A Hf atom (in C9H16HfN2; bonded to 2 N and 5 C, and to O of the surface) of the adsorbed product of the step O-Hf(C5H5)(NMe2)2* + H → O-Hf(C5H5)(NMe2)(NMeCH2)* + H2 (earlier: HfCp(NMe2)3 binds at O-H and loses NMe2 as HNMe2) on OH-terminated α-cristobalite SiO2(101) bearing 4.9 single Si–OH groups per square nanometer (adsorbate coverage of 0.61 per nm²) was studied in r2SCAN+rVV10 (remark: the product may have lower forms), where its d_min(Hf–N) equals 2.05 Å, its distance from Hf to its farthest bonded N neighbor equals 2.10 Å, its d_min(Hf–C) equals 2.47 Å, its distance from Hf to its farthest bonded C neighbor equals 2.52 Å, its d(Hf–O_surf) equals 1.97 Å and its height relative to the topmost heavy atom of the surface before adsorption equals 1.7 Å.